DFT results

PbZn3Hg2S5Se [Cm] / DFT-r2SCAN / wavenumber of the lowest-lying optical phonon at the Brillouin zone centre (negative if imaginary): 13.75 cm^-1